Simulation summary

When tetragonal BaCoN [P4/mmm, no. 123] is calculated with DFT (r2SCAN), the formation energy from the elements is -0.53 eV atom⁻¹.